Simulation summary

Calculations on Si vacancy in MoSi2 (I4/mmm) with DFT (PBEsol) (remark: the same calculation in r2SCAN missed its lab check on diffusion in compounds) yield an in-plane migration energy E_m (⊥ c) of 0.58 eV and an activation energy for migration along [001] of 1.17 eV.
Calculations on diffusion of the interstitial C along the coincidence interface of tetragonal MoSi2(110) with two sheets of graphene (matched at 4:13 surface cells, rotated by 13.9°, graphene strained by 2.1% and 1.8%) with rev-vdW-DF2 (remark: the same calculation in r2SCAN missed its lab check; an idealized interface) yield a migration activation energy E_a,m parallel to [-111] of 1.41 eV, a migration barrier in the plane, perpendicular to [-111] of 1.41 eV, a lowest-direction migration energy relative to bulk of 1.03 eV and a migration barrier in the easiest direction minus the bulk's, plus the segregation energy of -2.46 eV.